With r2SCAN, we obtain for Ti migration along the hcp Ru (10-13)[1-210] symmetric tilt GB (remark: this method missed its lab check) a migration energy of the Ti–vacancy pair on Ru sites along [1-210] of 1.32 eV and a migration energy of the Ti–vacancy pair on Ru sites along [30-3-2] of 2.91 eV.